InAs (F-43m) at 6.25% Sn occupancy of the As site (1.1×10²¹ Sn atoms per cm³), periodically arranged neutral impurities, cell dimensions from r2SCAN+rVV10 for the undoped crystal, no spin-orbit interaction; TASK on r²SCAN geometries (remark: not checked against measurements); mean energy of the Sn p level in the valence band (above the valence band edge) -0.69 eV; bottom of the Sn p level in the valence band (above the valence band edge) -0.84 eV; top of the Sn p level in the valence band (above the valence band edge) -0.58 eV; filling of the Sn p level in the valence band 100 %; share on Sn of the Sn p level in the valence band 28 %